First-principles data

Task: estimate the HSE06+D3 result for an isolated sheet of HfSnS₄ (space group P2₁/m) (1-layer).
Answer: mean nearest-neighbour distance 2.527 Å, thickness between the outermost atoms 3.035 Å, lattice parameter along the a axis 3.628 Å and b-axis length 12.64 Å

Task: estimate the rev-vdW-DF2 result for ordered Ta₀.₅Nb₀.₅Mo (space group Cmm2) (remark: doubtful: it includes the strain energy of another functional's geometry).
Answer: heat of formation -0.07 eV atom⁻¹

Q: What does mBEEF give for LaPtSiGe (space group Amm2)?
A: The N(E) within ~0.4 eV of EF is 0.344 states/eV per atom.

Task: estimate the PBEsol result for CoNi14Cu (space group Amm2).
Answer: lattice parameter along the a axis 8.031 Å, b-axis length 4.903 Å and c lattice constant 8.486 Å

Task: estimate the HISS result for the (101) surface of Ta₄Pt₅Zn (space group P4/mmm) (film 11.1 angstroms in thickness).
Answer: N(E) within ~0.2 eV of EF 0.427 states/eV per atom

Task: estimate the r2SCAN+rVV10 result for NaMn₃O₆ (space group C2/m) (remark: doubtful: the run may have ended in a false, metastable or unconverged electronic or spin state).
Answer: max. atomic spin moment ms 2.379 Bohr magnetons

Q: What does LDA give for Cs2K2ZnBi2 (space group R-3m)?
A: The compression modulus is 15 GPa.

Task: estimate the r2SCAN result for a neutral tellurium vacancy in AgAlSnTe₄ (space group I4̄) (35-atom host supercell, chemical potentials taken from the elemental phases) (remark: doubtful: it includes the strain energy of another functional's geometry).
Answer: defect formation enthalpy ΔHf 1.60 eV

Task: estimate the r2SCAN+SOC result for the (100) surface of Ag₄Al₃ (space group Immm) (film 7.6 angstroms in thickness) (remark: doubtful: it includes the strain energy of another functional's geometry).
Answer: surface energy γ 1.03 J/m^2

Task: estimate the PBEsol result for selenium on the tellurium site (site 1 of 2) in YAgTe₂O₈ (space group I4̄) (1 out of 8).
Answer: calculated largest spacing between adjacent energy levels near the Fermi level 0.331 eV and calculated ε(lowest unoccupied) − ε(highest occupied) 0.331 eV

Task: estimate the MACE-MPA-0+D3(BJ) (machine-learned potential) result for Cs₂CaH₄ (space group I4/mmm).
Answer: average volume per atom 22.3 Å^3/atom

Q: What does PBEsol+SOC give for the (101̄0) surface of AuCoS₂ (space group R3̄m) (film 3.8 angstroms in thickness)?
A: The surface energy γ is 0.88 J/m^2.

Q: What does PBEsol give for gold on the aluminum site (next to 6 Al and 6 Co) in Co₂Al₅ (space group P6₃/mmc) (1 out of 20) (remark: doubtful: the average over energy may be far from the value at the Fermi level itself, and can even change the other way)?
A: The N(E) within ~0.4 eV of EF is 0.365 states/eV per atom.

Task: estimate the PBEsol result for TaNb₅Mo₆ (space group Immm).
Answer: N(E) within ~0.4 eV of EF 0.685 states/eV per atom, GH 88.40 GPa, Hill Young's modulus EH 235.7 GPa, polycrystalline Poisson's ratio ν (Hill average) 0.333, speed of sound (longitudinal, polycrystalline) 5.838 km s⁻¹ and polycrystalline transverse sound velocity 2.920 km s⁻¹

Task: estimate the vdW-DF-cx result for the (010) surface of Ca₃Zn (space group Pnma) (film 5.0 angstroms in thickness).
Answer: N(E) within ~0.2 eV of EF 0.726 states/eV per atom

Task: estimate the PBEsol+DMFT result for carbon on the boron site (9-fold site) in Fe₃B₄ (space group Immm) (1 out of 20).
Answer: max. long-lived d moment (PM state) 0.954 Bohr magnetons and max. instantaneous d moment 1.900 Bohr magnetons